Computed values

* hexagonal Pt3Al intermetallic (space group #187), on the lattice of Au3Al: r2SCAN-L (remark: doubtful) ⟨vF⟩ 5.459 10⁵ m/s